{"compound": "clean rutile-type SnO2(110)", "system": "etch step *Sn + *OH + HCl(g) → *Sn-Cl + H2O(g) (HCl turning OH into H2O; once the site has reacted with 1 HCl), 1.29 nm² surface cell", "method": "rev-vdW-DF2//r2SCAN+rVV10", "remark": "not checked against measurements; sensitive to the slab's thickness", "ΔE_rxn with reactants and products at infinite separation [eV]": 1.05, "reaction energy from separated reactants to separated products at the most favorable site found [eV]": 0.12, "reaction energy before product desorption (relative to isolated reactants) [eV]": -0.96}
{"compound": "zircon-type HfSiO4", "system": "ruthenium replacing silicon (Ru_Si)", "method": "r2SCAN with HSE06 band edges", "remark": "less sure for a partly filled d or f shell; a charge may not be stable; the host's gap may be too narrow", "(-1/-2) charge transition level above the VBM [eV]": 5.38, "(-1/-2) charge transition level below the CBM [eV]": 1.87, "(-2/-3) charge transition level above the VBM [eV]": 5.42, "(-2/-3) charge transition level below the CBM [eV]": 1.83}
{"compound": "h-BN", "space_group": "P6_3/mmc", "system": "carbon-carbon pair (C_B–C_N), at the measured lattice, charge 0, atom: B with 2 N at 1.44 to 1.45 Å and 1 C at 1.50 Å, 1.5 Å from the defect", "method": "PBEsol ΔSCF on r2SCAN geometries", "remark": "such values missed their lab check, which had only other elements", "binding-energy shift of the B 1s photoemission peak from its position in the defect-free material [eV]": -1.12}
{"compound": "aluminum-doped ZnSe (F-43m) with a dopant concentration of 6.9×10²⁰ atoms/cm³ (3.12% of the zinc replaced)", "system": "without spin-orbit coupling, periodic arrangement of neutral dopant atoms, undoped bulk r2SCAN cell dimensions", "method": "TASK on r2SCAN geometries", "remark": "the same calculation in HSE06 missed its lab check; the sampled k-points may miss some valleys", "ε_F − ε_v [eV]": 3.831, "shift of the absorption edge to higher energy [eV]": 1.139, "optical effective mass of electrons m*_opt [mₑ]": 0.414, "unscreened plasma energy ħω_p [eV]": 1.51}
{"compound": "Ga1 N1", "system": "iron-lithium pair (Fe_Ga–Li_Ga), charge +1, spin 3, about Cs symmetry, nucleus: Ga with 4 N at 1.93 to 1.96 Å, 3.2 Å from the atom with the most spin, mean of 2 alike, the lower in isotropic coupling's size of 2 such", "method": "PBEsol on HSE06 geometries", "remark": "may be spin-contaminated; not a gapped ground state in this method", "⁶⁹Ga nuclear quadrupole coupling eQV_zz/h [MHz]": 7.55, "Voronoi atomic spin population ρ [electrons]": 0.012}
{"compound": "cubic ZnS", "system": "bromine replacing sulfur (Br_S)", "method": "r2SCAN with HSE06 band edges", "remark": "this method missed its lab check", "highest stable defect charge state [e]": 1, "lowest stable charge state [e]": 0.00}
{"compound": "Al(CH3)3 on Al-terminated Ni2Al3(10-11)", "method": "detailed balance with unit sticking on optB88-vdW//rev-vdW-DF2", "remark": "the same calculation in rev-vdW-DF2 missed its lab check on binding energies; some starts fell apart, so it may be short-lived", "log10 of the desorption rate constant in s⁻¹ at 200 °C": 5.7, "log10 of the desorption rate constant in s⁻¹ at 300 °C": 7.8, "log10 of the desorption rate constant in s⁻¹ at 400 °C": 9.2}
{"compound": "corundum-type Ga2O3", "system": "zinc in an interstitial position (Zn_i), charge state +2, free-carrier scattering neglected, directionally averaged", "method": "PBEsol (partly with r2SCAN force constants) + T-matrix and Boltzmann transport", "remark": "the same calculation in r2SCAN missed its lab check on dopants that give free carriers; the defect's scattering is probably a little low", "k_L (300 K, defect conc. 1e17 cm⁻³) [W/(m·K)]": 15.2, "lattice thermal conductivity (LTC) with 1 × 10^18 defects/cm^3 at T = 300 K [W/(m·K)]": 15.2, "κ_lat(300 K) at a defect concentration of 1×10¹⁹ cm⁻³ [W/(m·K)]": 14.8, "κ_L at 300 K with 1 × 10²⁰ defects/cm³ [W/(m·K)]": 12.2, "phononic thermal conductivity at 300 K with 1 × 10²¹ defects per cubic centimetre [W/(m·K)]": 6.74}